Simulation summary

Calculations on the reaction Ir(MeCp)(chd)* → Ir(chd)* + (MeCp)* on Ir(211) precovered with 7.7 O per nm² (1.82 nm² cell, chd: 1,3-cyclohexadiene) with rev-vdW-DF2 (remark: this method missed its lab check on clean surfaces' barriers; an adsorbate's ring lies on the surface, and has nearly left its metal; an adsorbed state may be short-lived) yield an energy barrier for the surface reaction from the adsorbed initial state of 0.00 eV.